{"compound": "Ba10CdMg", "space_group": "I4/mmm", "method": "r2SCAN", "remark": "without LO-TO splitting", "highest zone-center phonon frequency [cm-1]": 149}
{"compound": "YPd5Sb", "space_group": "P4/mmm", "method": "r2SCAN", "volume [Å³/atom]": 18}
{"compound": "SSeTe2Zn4", "space_group": "I-42m", "method": "HSE06", "highest zone-centre vibration of the computed cell [cm⁻¹]": 271.9}
{"compound": "BeSe2Te2Zn3", "space_group": "Pmm2", "method": "r2SCAN", "longest distance from Te to its first shell of neighbours [Å]": 2.608}
{"compound": "ScAsS2", "space_group": "P1", "method": "HSE06", "computed band gap [eV]": 2.0}
{"compound": "BrClLuO2Sc", "space_group": "Pmm2", "method": "r2SCAN+D3(BJ)", "remark": "doubtful", "hole mass (harmonic mean over directions) [m_e]": 1.013}
{"compound": "MgInGa4S8", "space_group": "F-43m", "system": "-1% uniaxial strain along [111]", "method": "PBEsol", "density of states within about 0.4 eV of the Fermi level [states/eV per atom]": 0.180, "energy relative to the unstrained cell [meV/atom]": 0.541, "uniaxial stress, positive in tension [GPa]": -0.885}
{"compound": "tantalum tetrafluoride (TaF4)", "space_group": "I4/mmm", "method": "LDA", "density of states within about 0.2 eV of the Fermi level [states/eV per atom]": 0.544}